First-principles data

Calculations on lead nickel tungstate (space group Fm-3m, no. 225) with PBEsol yield a highest spin magnetic moment among all atomic sites of 1.587 μ_B. With PBE, we obtain for N replacing O (site 1 of 9) in Ba2SrTi3O9 (space group Pm, no. 6) (11.1% N doping) (remark: doubtful) a highest spin magnetic moment among all atomic sites of 0.603 μ_B.